An O atom (bonded to 1 In, 1 Ga and 1 Zn; 2.94 Å from the defect) at an O vacancy (charge +2; the missing O was bonded to 2 In, 1 Ga and 1 Zn; nearest metals In at 2.3 Å, In at 2.3 Å, Zn at 2.5 Å, Ga at 2.9 Å and Ga at 3.2 Å) in amorphous InGaZnO4 was studied in LAK on r2SCAN geometries (remark: such values missed their lab check; a learned potential made the glass), where its ¹⁷O quadrupole coupling C_Q (eQV_zz/h) equals 3.89 MHz.